Simulation summary

According to DFT (r2SCAN), tetragonal P4 Pt4 Zr3 (space group I-42m) has a computed band gap of 0.85 eV. At the hybrid DFT (HSE06) level, rhombohedral ordered Hg0.6Zn0.4S0.8Te0.2 (space group R3m) shows a computed band gap of 0.51 eV. At the r2SCAN+SOC level, tetragonal Au2 In1 Mg1 Zr8 (space group I4/mmm) shows a computed band gap of 0.00 eV. At the HISS level, Zr3CuAu2Ga3Sn3 (space group P-1) (-3% biaxial strain in the (010) plane) shows a computed band gap of 0.00 eV.